Computed values

At the r2SCAN+rVV10 level, a 5-atom Ag cluster on Si(111), with one CH3 on each top Si atom (lowest flat-lying form) (remark: the program warned about an electronic state) shows a shortest Ag-Ag bond length in the cluster of 2.65 angstrom, a d_min(H_surf) of 2.68 angstrom, an overall charge state of the cluster from Bader charge analysis of 0.05 e, a Hirshfeld net spin population N↑ − N↓ of the cluster of 0.8 μB and a cluster–support adhesion energy, E_adh (gas-phase cluster fixed in the adsorbed geometry as reference, positive for binding) of 0.81 eV.
At the PBEsol level, a 5-atom Ag cluster on clean beta-phase Mo2N(001) (most stable horizontal arrangement) shows a shortest Ag-Ag bond length in the cluster of 2.83 angstrom, a d_min(N_surf) of 2.40 angstrom, an overall charge state of the cluster from Bader charge analysis of -1.15 e, a Hirshfeld net spin population N↑ − N↓ of the cluster of 0.0 μB and a cluster–support adhesion energy, E_adh (gas-phase cluster fixed in the adsorbed geometry as reference, positive for binding) of 10.09 eV.